formula	symmetry	theory	result
Hf3Co	Imm2	r2SCAN	states at the Fermi level 0.80 per eV per atom
Zn2Pt2Pd3	C2/m, No. 12	r2SCAN	resistivity times mean free path along worst axis 16.4 ×10⁻¹⁶ Ω m²
Yb2SiO7C	P-1, No. 2	r2SCAN	electron density of states mass 31 m_e; effective density of conduction states at 300 K 4.4e+21 per cm³; distance to the next conduction band of its spin 0.00 eV; hole mass 13 m_e; hole density of states mass 8.6 m_e; effective density of valence states at 300 K 6.3e+20 per cm³
C11H11NO4S	P-1, No. 2	r2SCAN+rVV10	formation energy -0.27 eV/atom